{"formula": "La2RuP", "sg": "Amm2", "xc": "PET-OMAD-S (machine-learned potential)", "remark": "doubtful: it relaxed to a cell whose proportions differ from the given one's by over 8%", "shear modulus (Hill average) [GPa]": 12.55, "Young's modulus (Hill average) [GPa]": 35.36, "Poisson's ratio (Hill average)": 0.409, "longitudinal speed of sound in a polycrystal [km/s]": 3.359, "transverse speed of sound in a polycrystal [km/s]": 1.317, "elastic Debye temperature [K]": 155.1}
{"formula": "rhombohedral InNZr₂", "sg": "R-3m", "xc": "r2SCAN", "density of states within about 0.2 eV of the Fermi level [states/eV per atom]": 0.440, "mean Fermi velocity [10⁵ m/s]": 3.944, "shear modulus (Hill average) [GPa]": 78.74, "Young's modulus (Hill average) [GPa]": 198.9, "elastic constant C11 [GPa]": 262.6, "elastic constant C12 [GPa]": 63.26}